First-principles data

At the r2SCAN on r2SCAN+rVV10 geometries level, an N atom (bonded to 2 N) of intact adsorbed benzotriazole on amorphous Al2O3 with 7.2 OH groups/nm² (surface coverage 0.90 nm⁻²) (remark: one small patch, and a learned potential made the glass; the surface is metastable, as it has a lower form) shows a Bader charge of N (ground state) of -0.06 e, a Bader charge of N (with the core hole, counting its charge) of -0.37 e and an adsorbate's gain of Bader electrons with the core hole (which overstates the charge transfer) of 0.12.
According to r2SCAN on r2SCAN+rVV10 geometries, an N atom (bonded to 2 C, and to Ru of the surface) of intact adsorbed pyridine on 0.25 ML O(hcp)/Ru(0001)-(2×2) (surface coverage 0.99 nm⁻²) has a Bader charge of N (ground state) of -1.27 e, a Bader charge of N (with the core hole, counting its charge) of -1.21 e and an adsorbate's gain of Bader electrons with the core hole (which overstates the charge transfer) of 0.79.
According to r2SCAN on r2SCAN+rVV10 geometries, an N atom (bonded to 2 C and Hf, and to Ga of the surface) of intact adsorbed Hf(NMe2)4 on amorphous InGaZnO4 with 6.9 OH groups/nm² (surface coverage 0.86 nm⁻²) (remark: one small patch, and a learned potential made the glass; the surface is metastable, as it has a lower form) has a Bader charge of N (ground state) of -1.28 e, a Bader charge of N (with the core hole, counting its charge) of -1.21 e and an adsorbate's gain of Bader electrons with the core hole (which overstates the charge transfer) of 0.23.
According to r2SCAN on r2SCAN+rVV10 geometries, an N atom (in C12H33HfN4; bonded to H, 2 C and Hf; donating an H bond to O) of reacted Hf(NEtMe)4 (turned into C12H33HfN4 (with H from the slab, on O)) on α-quartz SiO2(0001) with a geminal silanol density of 9.7 nm⁻² (surface coverage 0.70 nm⁻²) (remark: other products may be lower) has a Bader charge of N (ground state) of -1.21 e, a Bader charge of N (with the core hole, counting its charge) of -1.22 e and an adsorbate's gain of Bader electrons with the core hole (which overstates the charge transfer) of 0.08.
At the DFT-r2SCAN level, the N_O–O_N pair in sinoite (disilicon dinitride oxide) (net charge -2 e) shows a Bader charge of N (one atom 3.4 Å from the defect's centre) of -2.31 e, a Bader charge of Si (one atom 3.4 Å from the defect's centre) of 3.12 e and a Bader charge of N (one atom 4.3 Å from the defect's centre) of -2.27 e.
At the r2SCAN on r2SCAN+rVV10 geometries level, an N atom (bonded to H and 2 C) of gaseous dimethylamine (HNMe2) (in the isolated-molecule limit) shows a Bader charge of N (ground state) of -1.16 e and a Bader charge of N (with the core hole, counting its charge) of -1.15 e.
According to DFT-r2SCAN, the F_i–H_i pair in α-gallium mononitride (charge 0, atom: N with 1 H at 1.01 Å, 3 Ga at 1.89 to 1.97 Å and 1 F at 2.31 Å, 1.0 Å from the defect) has a Bader charge of N (ground state) of -1.44 e and a change in the Bader charge of N (from the perfect crystal) of 0.17 e.
According to r2SCAN on r2SCAN+rVV10 geometries, an N atom (bonded to 3 C) of gaseous ethyldimethylamine (NEtMe2) (in the isolated-molecule limit) has a Bader charge of N (ground state) of -1.11 e and a Bader charge of N (with the core hole, counting its charge) of -1.13 e.
At the DFT-r2SCAN level, the Ge_Si–H_i pair in beta-trisilicon tetranitride in P6_3/m (charge +1, atom: N with 1 H at 1.08 Å, 2 Si at 1.81 to 1.82 Å and 1 Ge at 1.92 Å, 1.1 Å from the defect) shows a Bader charge of N (ground state) of -1.95 e and a change in the Bader charge of N (from the perfect crystal) of 0.38 e.
According to r2SCAN on r2SCAN+rVV10 geometries, a surface N atom (bonded to 5 Ti, and to Hf of the adsorbate; 0.2 Å above the adsorbate-free surface's top heavy atom) beside the adsorbed product of the step Hf(NEtMe)4 → Hf(NEtMe)3* + NEtMe* on clean (100)-oriented TiN surface (surface coverage 0.86 nm⁻²) (remark: the product may have lower forms; the hole is probably overscreened in this small cell) has a Bader charge of N (with the core hole, counting its charge) of -1.54 e.
According to r2SCAN on r2SCAN+rVV10 geometries, a surface N atom (bonded to H and Al, and to Si of the adsorbate; level with the adsorbate-free surface's top heavy atom) beside the adsorbed product of the step N-H* + SiH2Cl2 → N-SiH2Cl* + HCl on AlN(10-10), with one NH2 on each top Al and one H on each top N (coverage 1.08 per nm²) (remark: the product may have lower forms) has a Bader charge of N (ground state) of -1.97 e and a Bader charge of N (with the core hole, counting its charge) of -1.55 e.
At the r2SCAN on r2SCAN+rVV10 geometries level, an N atom (bonded to 2 C and Si, and to Ir of the surface) of intact adsorbed SiMe3(NMe2) on pristine iridium (111) substrate (surface coverage 0.98 nm⁻²) shows a Bader charge of N (ground state) of -1.36 e, a Bader charge of N (with the core hole, counting its charge) of -1.27 e and an adsorbate's gain of Bader electrons with the core hole (which overstates the charge transfer) of 0.47.